DFT results

one oxygen atom introduced into the amorphous MoN structure, in one cell, at the most stable site, with nearby atoms Mo 1.96, Mo 2.01, Mo 2.31 Å away, without zero-point energy by r²SCAN (remark: not checked against measurements; a most stable site has a host atom moved to another place, and a lower one may have been missed; a learned potential made the glass) => solution energy at the most stable site (per atom, from triplet O2 gas) -3.30 eV
one oxygen atom introduced into the amorphous Ru₃₇Ta₃₇N₂₆ structure, in one cell, at the most stable site, with nearby atoms Ta 1.98, Ta 2.03, Ta 2.03, Ru 2.13 Å away, without zero-point energy by PBEsol on rescaled r²SCAN geometries (remark: not checked against measurements; a learned potential made the glass) => solution energy at the most stable site (per atom, from triplet O2 gas) -3.00 eV
an extra O atom in amorphous Ta4N5, mean over cells, without zero-point energy by PBEsol on rescaled r²SCAN geometries (remark: not checked against measurements; a most stable site has a host atom moved to another place, and a lower one may have been missed; a learned potential made the glass) => solution energy at the most stable site (per atom, from triplet O2 gas) -4.21 eV
one fluorine atom introduced into the amorphous TiN structure, mean over cells, without zero-point energy by RPBE on rescaled r²SCAN geometries (remark: not checked against measurements; a cell of the glass isn't fully settled; a most stable site has a host atom moved to another place, and a lower one may have been missed; a learned potential made the glass) => solution energy at the most stable site (per atom, from F2 gas) -3.81 eV
one fluorine atom introduced into the amorphous TaN structure, mean over cells, without zero-point energy by RPBE on rescaled r²SCAN geometries (remark: not checked against measurements; a learned potential made the glass) => solution energy at the most stable site (per atom, from F2 gas) -3.30 eV
one boron atom introduced into the amorphous MoN structure, in one cell, at the most stable site, with nearby atoms N 1.42, N 1.44, N 1.48, Mo 2.41, Mo 2.55, Mo 2.66 Å away, without zero-point energy by r²SCAN (remark: not checked against measurements; a learned potential made the glass) => solution energy at the most stable site (per atom, from α-rhombohedral B) -0.91 eV
one hydrogen atom introduced into the amorphous Ta₅₀N₃₂O₁₈ structure, in one cell, at the most stable site, with nearby atoms Ta 2.00, Ta 2.03, Ta 2.03 Å away, without zero-point energy by PBEsol on rescaled r²SCAN geometries (remark: not checked against measurements; a learned potential made the glass) => solution energy at the most stable site (per atom, from H2 gas) -0.68 eV
one oxygen atom introduced into the amorphous W₂C structure, mean over cells, without zero-point energy by PBEsol on rescaled r²SCAN geometries (remark: not checked against measurements; a learned potential made the glass) => solution energy at the most stable site (per atom, from triplet O2 gas) -2.12 eV